When Ag on Ga's site in ZnInGaO4 (R3m) is calculated with HSE06 hybrid DFT, the dNN(Ag–O) at q = 0 is 1.95 angstrom, the silver displacement from the lattice site in the 0 charge state is 0.02 angstrom, the dNN(Ag–O) at q = -1 is 2.08 angstrom and the silver displacement from the lattice site in the -1 charge state is 0.04 angstrom.
When Y on Zr's site next to interstitial H in monoclinic ZrO2 (P21/c) (charge 0, C1 symmetry, local vibrational mode: the highest of 2, mainly a stretch of O-H) is calculated with r2SCAN meta-GGA, the mode kinetic energy fraction on the defect H is 0.94 and the mode kinetic energy fraction on O at 0.97 Å from the defect's H is 0.06.
We ran vdW-DF2 on H2 adsorbed on the Ru(0001)(2×2)-O surface with O in hcp hollows at 1/4 ML (coverage 0.99 per nm², intact) (remark: partly dissociated, with a bond stretched by over 18%) and found that its min. d(H–Ru), adsorbate H to surface Ru is 1.94 angstrom.
We ran B3LYP-D4/C-PCM with 12 explicit outer waters on aqueous [Si(C6H6O7)(OH)3]⁻ (trigonal bipyramidal, singlet, ligand bound by 1 alcohol O and 1 carboxyl O, protonated at carboxyl O ×2; ligand, in any protonation state: citrate) and found that its mean bond length from Si to the ligand's alcohol O is 1.689 Å, its average Si–O(carboxyl) bond length is 1.888 angstrom, its mean Si–OH bond distance is 1.692 angstrom, its no. of H-bonds donated to outer H₂O is 4 and its number of H-bonds accepted from outer-shell waters is 8.
We ran transition-state theory on HSE06-D3(BJ)//r2SCAN+rVV10 on the reaction BuSH → SBu* + H* (by S-H scission; BuSH = butanethiol) on pristine amorphous HfO2 (1.19 nm² cell, gas at 10 Pa) (remark: r2SCAN+rVV10 missed its lab check on sticking probabilities; no saddle was found; one patch of a glass that a learned potential made; the product can fall back, so it assumes a further step that takes 1 s) and found that its log10 of the site-normalised net rate (s⁻¹) at 150 °C, parallel reactions not considered is 4.4, its log10 of the site-normalised net rate (s⁻¹) at 250 °C, parallel reactions not considered is 4.4, its log10 of the site-normalised net rate (s⁻¹) at 350 °C, parallel reactions not considered is 4.3 and its log10 of the site-normalised net rate (s⁻¹) at 450 °C, parallel reactions not considered is 2.5.
We ran r2SCAN+rVV10 on a free-standing (01-11) film of 6 cation layers cut from hexagonal (P-3m1) La2O3 (indexed on a 3.9 × 3.9 × 6.1 Å cell, 2×1 cell, with 5 HF taken up on each face per 55 Å² cell) (remark: not checked against measurements) and found that its effective coordination number (ECoN) of cation layer 1, counted from the surface (average of the two surfaces) is 7.3, its effective coordination number (ECoN) of cation layer 2, counted from the surface (average of the two surfaces) is 6.2 and its effective coordination number (ECoN) of cation layer 3, counted from the surface (average of the two surfaces) is 6.2.
We ran RPBE//rev-vdW-DF2 on the reaction Mo(PhEt)2* → Mo(cyclo[C(CHCH3)CHCHCHCHCH])(PhEt)* + H* on Mo(110) precovered with 4.6 H per nm² (1.75 nm² cell, PhEt: ethylbenzene) (remark: the reactant is unbound in this method, so this means little) and found that its activation energy from the adsorbed reactant is 0.31 eV.
When gaseous Si(OSiH3) (name: (siloxo)silicon) is calculated with ωB97M-V//ωB97X-D3(BJ), the positive-ion energy change on relaxing from the neutral's geometry is -0.48 eV and the anion relaxation energy (E_relaxed − E_neutral geometry) is -0.19 eV.
When substitutional Co solute on the Zn site at a coherent (111) twin boundary in Te1 Zn1 (F-43m) (a rotation twin, charge 0) is calculated with PBEsol on r2SCAN geometries (remark: not checked against measurements), the E_seg at the site nearest the fault plane, negative for binding is 0.029 eV and the segregation energy at the lowest-energy site near the fault (negative = bound) is 0.002 eV.
When a freestanding (111) thin film (t = 1.72 nm) of N1 Zr1 (Fm-3m) (13 atomic layers, both faces Zr-terminated, 300 K, current along [10-1], by projection on atomic spheres) is calculated with r2SCAN meta-GGA (remark: magnetic here, unlike the bulk, perhaps spuriously; functionals differ widely on its moments), the layer-resolved ballistic conductance fraction (layer 7 from the top, Zr plane) is 10.6 %.
When the surface reaction CH3C(CH3)O_ads → CH3C(CH2)O_ads + H_ads on single-crystal Cu(111) is calculated with harmonic transition-state theory on optB88-vdW//rev-vdW-DF2 (remark: the same calculation in rev-vdW-DF2 missed its lab check on barriers), the decadic logarithm of the forward rate coefficient in s⁻¹ at 200 °C is 3.0, the decadic logarithm of the forward rate coefficient in s⁻¹ at 300 °C is 4.6, the decadic logarithm of the forward rate coefficient in s⁻¹ at 400 °C is 5.7, the log10 of the reverse rate constant in s⁻¹ at 300 °C, per site at unit coverages is 8.3 and the log10 of the fraction of gas-phase collisions with the surface that lead to reaction at 300 °C is -7.5.
When the H(i)-H(i) associate in hafnon (HfSiO4) (charge -1, spin 1/2, about C2 symmetry, nucleus: Si with 4 O at 1.63 to 1.64 Å, 2.22 Å from the atom with the most spin, mean of 2 alike) is calculated with r2SCAN on HSE06 geometries (remark: this charge is never the stable one), the local spin population from Voronoi analysis is 0.004 electrons.
When the gas-phase ion-pair formation e⁻ + AsHMe2 → AsHMe⁺ + CH3⁻ + e⁻ is calculated with CCSD(T)//ωB97X-D3(BJ) (remark: not checked against measurements), the Eth (thermochemical, 0 K) is 11.13 eV.
We ran r2SCAN+rVV10 on CH2F2 on clean TiN(100) (coverage 0.86 per nm², intact) (remark: the program warned about an electronic state) and found that its net QTAIM charge of the adsorbate is -0.05 e and its work function change upon adsorption is -0.55 eV.
When an isolated Be⁰–Cd⁰ atom pair (lowest electronic state found, relative to the separate atoms) is calculated with scalar-relativistic MP2 (remark: not checked against measurements), the pair interaction energy at an interatomic distance of 0.125 Å is 8806.0 eV, the pair interaction energy at an interatomic distance of 0.15 Å is 6399.7 eV, the pair interaction energy at an interatomic distance of 0.2 Å is 3796.6 eV, the pair interaction energy at an interatomic distance of 0.25 Å is 2433.2 eV, the pair interaction energy at an interatomic distance of 0.3 Å is 1609.1 eV and the pair interaction energy at an interatomic distance of 0.35 Å is 1098.5 eV.
We ran HSE06 hybrid DFT on Cu(i) in rutile MgF2 (remark: a lower state may be missing; this method missed its lab check on levels) and found that its PL FWHM (300 K, electron capture, initial charge +2) is 0.97 eV.